GeSi3O8 [C2/m] by DFT-r2SCAN => average electron effective mass 0.46 m_e
NaNbSe2 [P6_3/mmc], (0001) biaxial strain, ε_∥ = +2.4%, ε_⊥ = 0 by DFT-PBEsol => average electron effective mass 0.56 m_e
SrTaSbO6 [F-43m], on the lattice of CaTaSbO6 by DFT-PBEsol => average electron effective mass 0.37 m_e
Mg2SnSiO6 [Cm], in the unit cell of Mg2SiGeO6 by DFT-PBE => average electron effective mass 0.38 m_e
Ba2TiSnO6 [P4mm], ε_biax = +0.5% in the (001) plane by DFT-PBE => average electron effective mass 0.50 m_e
Cd10SSe9 [Cm], strained +4.5% in shear between [010] and [100] by DFT-PBEsol => average electron effective mass 0.05 m_e
Pb2TiZrO6 [Pmm2] by DFT-r2SCAN (remark: doubtful) => average electron effective mass 1.25 m_e
Ag2Nb4O11 [C2/m] by r2SCAN+rVV10 (remark: doubtful) => average electron effective mass 1.36 m_e
GaAlB2N4 [P-6m2] by DFT (LDA) => average electron effective mass 0.75 m_e
α-trisilicon tetranitride, uniaxially strained by +1.5% along [1-100] by DFT-PBEsol => average electron effective mass 0.70 m_e [measured: Si3N4 (amorphous): electron mass 0.5 m_e (film, approximate value)]
rutile TiO2 [P42/mnm], +3% shear strain between [001] and [100] by DFT-r2SCAN (remark: doubtful) => average electron effective mass 0.87 m_e [measured: unstrained TiO2 (anatase, I41/amd): electron mass 1 m_e (smallest effective mass, slightly oxygen-deficient)]
ZnHgSSe [P3m1] by DFT-r2SCAN => average electron effective mass 0.07 m_e
SnGeS2 [P4mm] by rVV10 => average electron effective mass 0.28 m_e
W2MoO9 [Cmmm], uniaxially strained by +1.5% along [001] by DFT-PBEsol (remark: doubtful: the gap is so narrow that the bands may be inverted) => average electron effective mass 0.22 m_e
LuScO3 (lutetium scandium oxide) [P3m1] by LAK => average electron effective mass 1.06 m_e
Mg2SiGeO6 [R3] by DFT-r2SCAN => average electron effective mass 0.41 m_e
Ge5HfN8 [Pm] by DFT-r2SCAN => average electron effective mass 0.25 m_e
CdZn4S4Se [R3m], strained +2.25% in shear between [1-100] and [0001] by DFT-PBEsol => average electron effective mass 0.11 m_e
AlBN2 [P-6m2] by MS2 => average electron effective mass 0.80 m_e
HfSi3O8 [P2] by DFT-PBE => average electron effective mass 0.90 m_e
SrBaHf2O6 [Fm-3m] by DFT-PBEsol => average electron effective mass 0.46 m_e
CsLuTi2O6 [Amm2], at 1.5 GPa by mBJ => average electron effective mass 2.07 m_e
Cu3In2ScO6 [C2/m] by DFT-PBEsol => average electron effective mass 0.59 m_e
Cu2Sc2S3Se [C2], at a pressure of 1 GPa by GLLB-SC => average electron effective mass 0.96 m_e